| Formula | Symmetry | Theory | ΔHf [eV/atom] |
|---|---|---|---|
| HgTi2Si2N5 | P3m1, No. 156 | r2SCAN+rVV10 | -1.4 |
| Sc3AlO | P6_3/mmc, No. 194 | r2SCAN+rVV10 | -1.6 |
| Li2Ni2MnO5 | C2/m, No. 12 | r2SCAN+U | -1.8 |
| LuCoB2 | Pnma | r2SCAN meta-GGA | -0.6 |
| LaNiZn | P-62m | r2SCAN meta-GGA | -0.4 |
| RhCuH2 | P4/mmm, No. 123 | r2SCAN meta-GGA | 0.0 |
| MgPdBi | F-43m, No. 216 | r2SCAN meta-GGA | -0.5 |
| Zr3Re2 | I4/mmm, No. 139 | r2SCAN meta-GGA | -0.2 |
| SrIn6Al | Fm-3m, No. 225 | DFT (PBEsol) | -0.1 |
| AgGa | R-3m, No. 166 | DFT (PBEsol) | 0.0 |
| Li3Ir2Sn3 | R3m, No. 160 | r2SCAN meta-GGA | -0.4 |
| SrSbO2Cl | Cmcm, No. 63 | r2SCAN+rVV10 | -2.4 |